Calculated properties

| crystal | space group | case | theory | remark | result |
|---|---|---|---|---|---|
| Hf2Hg | No. 139 | r2SCAN structure | HSE06 + Boltzmann transport with a constant mean free path | not checked against measurements; the lattice has imaginary phonons at 295 K in one or more functionals | orbital contribution to the transverse MR ratio (3-axis avg., B·λ = 100 T·nm) 0.85 %; orbital contribution to the transverse MR ratio (3-axis avg., B·λ = 1000 T·nm) 32 %; longitudinal orbital magnetoresistance Δρ/ρ at Bℓ = 100 T nm, averaged over three axes 0.21 %; longitudinal orbital magnetoresistance Δρ/ρ at Bℓ = 1000 T nm, averaged over three axes 7.5 % |
| P42/nmc tetragonal ZrO2, Zn on 6.25% of cation sites, compensating O vacancies on 3.12% of O sites | - | stress-free, one quasi-random Zr30Zn2O62 cell | DFT (LDA) | not checked against measurements | ε∞ (mean) 5.47 |
| the gas-phase reaction AsMe2Ph → AsMe2 + Ph | - | - | ωB97M(2)//PBE0-D3(BJ) | not checked against measurements | bond dissociation energy at 298 K (as an enthalpy) 326.3 kJ/mol |
| zinc-blende phase of GaN in which calcium substitution for 12.5% of the cations is compensated by vacancies on 4.17% of the nitrogen sublattice | - | stress-free, one quasi-random Ga42Ca6N46 cell | HSE06 on r²SCAN+rVV10 geometries | not checked against measurements | ΔE relative to wurtzite 43.1 meV per formula unit |
| Ni(iPr-dad)2 adsorbed on Ni/Si-terminated NiSi(111) | - | iPr-dad: 1,4-diisopropyl-1,4-diazabutadiene | rev-vdW-DF2 | - | ZPE change on adsorption 0.03 eV; net charge of the adsorbed species by Bader analysis -0.85 e; adsorbate-induced work function change, one adsorbate per 1.54 nm² -1.43 eV; harmonic ν_max of the adsorbate 3078 cm^-1 |
| gaseous NbMe2 | - | name: dimethylniobium | binary-encounter-Bethe (BEB) theory on Hartree-Fock orbitals with an ωB97M-V threshold | not checked against measurements; Hartree-Fock's electronic state may differ from DFT's | peak value of the total electron ionisation cross-section Q_ion 12.3 Å²; electron energy at the ionization cross section maximum 66 eV |
| amorphous InGaZnO4 | - | O atom (bonded to 3 In and 1 Ga; 3.75 Å from the defect) at interstitial H (charge -1; as a hydroxyl; nearest metals Zn at 2.4 Å, Ga at 2.4 Å, Zn at 2.7 Å, In at 3.1 Å and In at 3.3 Å) | LAK on r²SCAN geometries | such values missed their lab check; a learned potential made the glass; metals trap two of the electrons, and in HSE06 such forms are almost never as stable as charge +1; includes a lasting rearrangement of the glass | C_Q(¹⁷O) 4.03 MHz |
| a 2-atom Pd cluster on W(110) | - | lowest form found, unreacted with the surface | DFT-PBEsol | the same calculation in r2SCAN+rVV10 missed its lab check | Eb = [n E_adatom/slab − E_cluster/slab − (n − 1) E_slab]/n 0.05 eV; adatom detachment energy (one atom, final state an isolated adatom) 0.11 eV; per-atom energy with the bulk metal as zero -0.64 eV; cohesive energy per atom of the adsorbed cluster, including its bonding to the surface, vs. free atoms (positive = bound) 5.08 eV |
| reaction Mo(CH2CHCH2)Cp(CO)2* → MoCp(CO)2* + CH2CHCH2* on Mo(110) | - | - | RPBE//rev-vdW-DF2 | it probably has a faster way to split; only an estimate, as no saddle converged | activation energy from the adsorbed reactant 0.12 eV; energy of the activated complex relative to the reactant in the gas phase -2.21 eV |
| amorphous Al2O3 with 7.2 OH per nm² | - | reaction [C4H12NSi]* + Mo(PhEt)2 → [C4H12NSi]Mo(PhEt)* + PhEt (Mo(PhEt)2 = bis(ethylbenzene)molybdenum) at a full inhibitor layer of bis(dimethylamino)dimethylsilane (bound by SiMe2(NMe2)2 + H* → SiC4H12N* + C2H7N; 1.8 per nm²), less one molecule per cell,, 1.11 nm² cell | HSE06-D3(BJ)//r²SCAN+rVV10 | not checked against measurements; from a constrained structure, not a true saddle; one patch of a glass that a learned potential made; the slab has a lower form | ETS relative to the separated reactants 1.91 eV |
| gas-phase DI process e⁻ + RhO(OH) → 2e⁻ + RhO⁺ + OH | - | - | r²SCAN-D4//ωB97X-D3(BJ) | not checked against measurements | 0 K thermochemical threshold energy 12.12 eV |
| the reaction O2* → 2 O* on Si-terminated tetragonal MoSi2(112) precovered with 12.1 O per nm² | - | 1.24 nm² cell | rev-vdW-DF2 | not checked against measurements; the surface itself rearranges; it may split as it lands; the layer rearranges into a higher form than its reference, and a lower one may exist; the layer has a lower arrangement that the search missed; may include a further rebuilding of the surface | surface reaction energy ΔE, each adsorbate in its own cell -3.27 eV |
| substitutional Cu on the Al site at the Σ3 (112)[1-10] symmetric tilt grain boundary of CsCl-type RhAl | - | one solute atom per 0.87 nm² | DFT (r2SCAN) | not checked against measurements | ΔE_seg for the lowest-energy segregation site, bulk RhAl substitutional reference (negative = attractive) -0.08 eV |
| the gas-phase ion-pair formation e⁻ + BiF4 → BiF3⁺ + F⁻ + e⁻ | - | - | r²SCAN-D4//ωB97X-D3(BJ) | not checked against measurements | 0 K thermochemical threshold energy 10.14 eV |
| MeCHO adsorbed on bare RuO2(110) | - | coverage 0.85 per nm², intact | vdW-DF2 | the same calculation in r2SCAN+rVV10 missed its lab check | adsorption energy (negative if bound) -1.00 eV |
| GaAl7N8 | Cm | Ni on Ga's site, an ordered alloy | hybrid DFT (HSE06) | less sure for a partly filled d or f shell; the host's gap may be too narrow; this method missed its lab check | (+1/0) CTL above the VBM 0.14 eV; (+1/0) CTL below the CBM 5.09 eV; (0/−1) CTL above the VBM 2.16 eV; (0/−1) CTL below the CBM 3.07 eV; (−1/−2) CTL above the VBM 4.81 eV; (−1/−2) CTL below the CBM 0.42 eV |
| reaction Ta((CH3)3CN)(N(CH3)2)3* → Ta((CH3)3CN)(CH3NCH2)(N(CH3)2)2* + H* on Al-terminated Al3Ta(110) | - | - | RPBE//rev-vdW-DF2 | the barrier may be too low, as DFT didn't follow the whole path; the reactant is unbound in this method, so this means little | activation energy from the adsorbed reactant 1.30 eV |
| Mo adatom on bare WC(0001), W-terminated | - | - | RPBE | the same calculation in r2SCAN+rVV10 missed its lab check on metal adatoms | adatom adsorption energy, E_ads = E(slab+atom) − E(slab) − E(atom) -4.377 eV |
| Ga2O3 with an amorphous structure | - | O atom (bonded to 3 Ga; 3.62 Å from the defect) (the higher in shift of 2 such) at an O vacancy holding one H (charge -1; as H on metal; the missing O was bonded to 3 Ga; nearest metals Ga at 1.7 Å, Ga at 1.8 Å, Ga at 2.5 Å, Ga at 3.0 Å and Ga at 3.7 Å) | DFT (r2SCAN) | not checked against measurements; a learned potential made the glass; metals trap two of the electrons, and in HSE06 such forms are almost never as stable as charge +1; without the cell's charged background, about 0.2 eV higher per unit of positive charge; with the core hole its sign may differ | initial-state contribution to the O 1s binding energy shift from the average over O atoms in the defect-free film -0.48 eV; defect-induced initial-state shift in the O 1s binding energy of the same atom 0.04 eV |
| the gas-phase dissociative ionization e⁻ + Ir(OH)3 → Ir(OH)2⁺ + OH + 2 e⁻ | - | - | ωB97M-V//ωB97X-D3(BJ) | not checked against measurements; includes a large, rough spin-orbit shift | 0 K thermochemical threshold energy 11.78 eV |
| CuAl | C2/m | (201) surface, outer planes as cut: Al/Al/AlCu/Cu3 at depths of 0.0/0.7/0.8/1.5 Å, axes: 12.1 × 4.1 × 6.9 Å | RPBE//rev-vdW-DF2 | not checked against measurements | work function φ 4.34 eV |
| clean ruthenium (0001) surface | - | reaction Ru(tmm)(CO)3 → Ru(tmm)(CO)2* + CO* (Ru(tmm)(CO)3 = tricarbonyl(trimethylenemethane)ruthenium) at a full inhibitor layer of bis(dimethylamino)dimethylsilane (bound by SiMe2(NMe2)2 → SiC6H17N2* + ½ H2; 1.9 per nm²), less one molecule per cell,, 1.57 nm² cell, gas at 10 Pa | transition-state theory on rev-vdW-DF2//r²SCAN+rVV10 | not checked against measurements; from a constrained structure, not a true saddle; with estimated vibrations | Arrhenius activation energy of the surface reaction starting from the adsorbed state at 250 °C 0.09 eV; log10 of the forward rate constant from the adsorbed state (s⁻¹) at 250 °C 12.2; log kb (base 10, backward reaction, s⁻¹) at 250 °C 10.7; lg(rf / s⁻¹) per site, reverse reaction excluded, T = 250 °C 4.2 |
| gaseous CH3NCH2 | - | - | PBE0-D3(BJ) | - | shortest C-H bond length 1.090 Å; longest C-H bond length 1.10 Å; shortest C-N bond length 1.260 Å; longest C-N bond length 1.44 Å |
| Ge-substituted 3C-SiC (F-43m, 1.56% of the C sublattice, dopant concentration 7.6×10²⁰ cm⁻³) | - | periodic array of neutral dopants, at the undoped r2SCAN lattice, site symmetry -43m | DFT (r2SCAN) | not checked against measurements | avg. NN bond length at the Ge atom 2.156 Å; deviation of the germanium position from the ideal site 0.00 Å; average distance from the original host atom to its nearest neighbors before substitution 1.887 Å |
| gas-phase dissociative electron attachment e⁻ + SiEt2Cl2 → SiEt2Cl + Cl⁻ | - | - | B2GP-PLYP-D3(BJ)//ωB97X-D3(BJ) | not checked against measurements | 0 K thermochemical threshold energy 1.39 eV |
| gas-phase negative-ion formation process VH + e⁻ → H⁻ + V | - | - | PBE0-D3(BJ)//ωB97X-D3(BJ) | not checked against measurements; a ground state's spin is unsure | 0 K thermochemical threshold energy 2.25 eV |
| an extra Cu atom in amorphous SiO2 of low density | - | charge +1, mean over cells | DD-PBE0 on r²SCAN geometries | not checked against measurements; the glass is a bond-switching model | Em for migration 10 Å away from the lowest-energy site 0.78 eV |
| amorphous indium gallium zinc oxide with an atomic ratio of In:Ga:Zn = 1:1:2 | - | O atom (bonded to 2 In and 2 Zn at 1.95 to 2.14 Å), defect-free, quenched sample 1 | r²SCAN with semicore states | such values missed their lab check; a learned potential made the glass | C_Q(¹⁷O) -1.89 MHz |
| P42/nmc tetragonal HfO2, Al on 18.8% of cation sites, compensating O vacancies on 4.69% of O sites | - | stress-free, one quasi-random Hf26Al6O61 cell | DFT-PBEsol | not checked against measurements; the tetragonal cell is distorted, and is tetragonal only on average | ε∞ (mean) 4.74 |
| slab model of the orthorhombic Pca21 HfO2 (001) surface (free-standing, 8 cation layers) | - | polar axis c, with 1 × (OH⁻ added on the positive face and H⁺ added on the negative face) per 26 Å² cell | LDA on r²SCAN+rVV10 geometries | not checked against measurements; sensitive to the arrangement of H | vacuum level (VL) offset of the +P face with respect to the −P face 0.26 eV |
| titanium monosilicide | No. 62 | randomly placed Si vacancies, 3.1 per 100 lattice sites, or 6% of the Si sites | DFT-PBEsol | - | DOS at EF 0.56 states/(eV atom) |
| amorphous-phase AlN | - | one Kr atom, at one cell's bottleneck, centred 0.98 Å from the nearest atom of the undisturbed glass, closest contact Kr to Al 2.46 Å | transition-state theory on r²SCAN+rVV10 | not checked against measurements; a learned potential made the glass; bonds of the glass change; a lower path may be missing; uncertain by an order of magnitude or more; a real film may be far more permeable | log₁₀[P/(mol m⁻¹ s⁻¹ Pa⁻¹)] (that cell, dilute gas, 25 °C) -171.1; log₁₀[P/(mol m⁻¹ s⁻¹ Pa⁻¹)] (that cell, dilute gas, 200 °C) -113.2; log₁₀[P/(mol m⁻¹ s⁻¹ Pa⁻¹)] (that cell, dilute gas, 400 °C) -83.9 |